Simulation summary

crystal  symmetry  system  functional  remark  result
trigonal Se<sub>3</sub>Te<sub>3</sub>TiZr<sub>2</sub>  P3m1  substitutional P on the Se site (site 3 of 3), site fraction 1/12  SOGGA  doubtful: it includes the strain energy of another functional's geometry  substitution energy 1.52 eV
orthorhombic B<sub>3</sub>N<sub>2</sub>P  C222  neutral vacancy on the N sublattice (site 1 of 3), 72-atom simulation cell  DFT (PBEsol)  -  net spin moment of the cell 0.999 μB; largest spin moment on one atom 0.069 μB
rhombohedral Cd<sub>4</sub>SSe<sub>2</sub>Te  R3m  neutral S-on-Se antisite defect (site 1 of 2), 32-atom host supercell, chemical potentials taken from the elemental phases  DFT (PBEsol)  -  formation energy -0.06 eV
monoclinic Ge<sub>4</sub>O<sub>9</sub>Sn  C2  neutral interstitial Ge, 28-atom host supercell, chemical potentials taken from the elemental phases  hybrid DFT (HSE06)  doubtful: it includes the strain energy of another functional's geometry  formation energy 1.76 eV